TiRhAl2 (space group P4/mmm), on the lattice of TiAgAl2; WC; D(E) averaged from about 0.2 eV below to about 0.2 eV above EF 0.688 states/eV per atom; mean Fermi velocity ⟨vF⟩ 3.488 10⁵ m/s
ordered Cd0.75Zn0.25S (space group Pmm2); hybrid DFT (HSE06); computed band gap 2.28 eV
LaCoPoO6 (space group P312), +4.5% biaxial strain in the (0001) plane; HISS; computed minimum direct energy gap 3.471 eV
ZrMo2O8 (space group Pmn21), +2% uniaxial strain along [001], other dimensions held; DFT (r2SCAN); mean NN distance 1.785 Å; minimum first-shell distance around Mo 1.690 Å; longest center-to-vertex distance in the Mo coordination polyhedron 1.811 Å
RuN2 (space group Pnnm); DFT (PBEsol); V/N 8.8 A^3/atom
LiSbS (space group P21/m); rSCAN (remark: doubtful: it includes the strain energy of another functional's geometry); heat of formation -0.85 eV per atom
NaNCO (space group Cmcm); r2SCAN+D3(BJ); V/N 13.8 A^3/atom
Fr2AgSbBr2Cl4 (space group I4/mmm); DFT (r2SCAN); computed band gap 1.38 eV